At the GAM level, MgCdScN (space group R3m) shows an electronic density of states near the Fermi level (within about 0.4 eV) of 0.680 states/eV per atom and a ΔE vs. P2/m order of -165.8 meV/atom.
According to r2SCAN meta-GGA, Ga2Al6P6BiSb (space group Cm) (remark: doubtful: the average over energy may be far from the value at the Fermi level itself, and can even change the other way) has an electronic density of states near the Fermi level (within about 0.4 eV) of 0.069 states/eV per atom.